Simulation summary

With DFT (PBEsol), we obtain for Au4Ca2Ba2As3P (Cm) an enthalpy of formation of -0.92 eV/atom.
With hybrid DFT (HSE06), we obtain for RhRuLaAs2 (I-4m2) an enthalpy of formation of -1.06 eV/atom.
With r2SCAN+SOC, we obtain for Zn2Cd6SSe7 (P3m1) an enthalpy of formation of -0.77 eV/atom.
With vdW-DF2, we obtain for SrBaAsBr (R3m) an enthalpy of formation of -1.77 eV/atom.
With TM, we obtain for BiTaO5 (C2/c) an enthalpy of formation of -1.68 eV/atom.
Calculations on MoSiSb (I4mm) with RPA@r2SCAN yield an enthalpy of formation of 0.06 eV/atom.
With DFT (r2SCAN), we obtain for SrMg2PtIn (I4mm) an enthalpy of formation of -0.59 eV/atom.
With DFT (r2SCAN), we obtain for Hg4OTe3 (P3m1) an enthalpy of formation of -0.07 eV/atom.
With PET-OMat-S (machine-learned potential), we obtain for Pd3NiCo4Si4 (I-42m) an enthalpy of formation of -0.24 eV/atom.
Calculations on ZnAu7 (Fm-3m) with DFT (PBEsol) yield an enthalpy of formation of -0.06 eV/atom.
Calculations on PtTl2Br5Cl (I4mm) with SCAN+rVV10 yield an enthalpy of formation of -0.89 eV/atom.
With hybrid DFT (HSE06), we obtain for Ag2HgSiS3Te (Cm) an enthalpy of formation of -0.36 eV/atom.
With DFT (PBEsol), we obtain for VFeO3 (R3) an enthalpy of formation of -1.85 eV/atom.
Calculations on CoSi2Al6 (P-62m) with DFT (r2SCAN) yield an enthalpy of formation of -0.11 eV/atom.
With r2SCAN+D3(BJ), we obtain for Hf2S2SeTe (P3m1) an enthalpy of formation of -1.55 eV/atom.
With hybrid DFT (HSE06), we obtain for Pb2OFI (Cmme) an enthalpy of formation of -1.46 eV/atom.
Calculations on HgLuOS (Cmme) with DFT (PBEsol) yield an enthalpy of formation of -1.74 eV/atom.
Calculations on Si2N2O (Cc) with r2SCAN+D3(BJ)-ATM yield an enthalpy of formation of -1.79 eV/atom. In the lab, Si2N2O (sinoite, Cmc21) shows a formation enthalpy of -925 kJ/mol (298.15 K).
With DFT (PBEsol), we obtain for AlPt2Ti2Sb (I-42d) an enthalpy of formation of -0.88 eV/atom.
Calculations on BIBO (BiB3O6) with revTPSS (remark: doubtful: it includes the strain energy of another functional's geometry) yield an enthalpy of formation of -2.12 eV/atom.
With hybrid DFT (HSE06), we obtain for AgCu2B (R3m) (remark: doubtful: it includes the strain energy of another functional's geometry) an enthalpy of formation of 0.50 eV/atom.
Calculations on IrNaRb2Cl6 (Fm-3m) with DFT (LDA) (remark: doubtful: it includes the strain energy of another functional's geometry) yield an enthalpy of formation of -1.54 eV/atom.
Calculations on Sc6Mg2C (Fm-3m) with hybrid DFT (HSE06) yield an enthalpy of formation of -0.27 eV/atom.
Calculations on MoVNb2 (Fm-3m) with SevenNet-0 (machine-learned potential) yield an enthalpy of formation of -0.07 eV/atom.
With SOGGA, we obtain for BaMgSe2 (Cmcm) an enthalpy of formation of -1.57 eV/atom.
With DFT (r2SCAN), we obtain for Al5PtRu4 (P4/mmm) an enthalpy of formation of -0.83 eV/atom.
With DFT (r2SCAN), we obtain for Al6IrNiRh4 (I4/mmm) an enthalpy of formation of -1.05 eV/atom.
With DFT (r2SCAN), we obtain for Cs2CdH4 (I4/mmm) an enthalpy of formation of -0.17 eV/atom.
Calculations on PtNbHfSe6 (P3m1) with DFT (r2SCAN) (remark: doubtful: it includes the strain energy of another functional's geometry) yield an enthalpy of formation of -0.96 eV/atom.
With MACE-MPA-0 (machine-learned potential), we obtain for Ac4N2O3 (C2/m) an enthalpy of formation of -2.34 eV/atom.
Calculations on TaInO4 (Cmmm) with DFT (LDA) yield an enthalpy of formation of -2.66 eV/atom.
With rSCAN, we obtain for Cu2SrSi2 (I4/mmm) (remark: doubtful: it includes the strain energy of another functional's geometry) an enthalpy of formation of -0.36 eV/atom.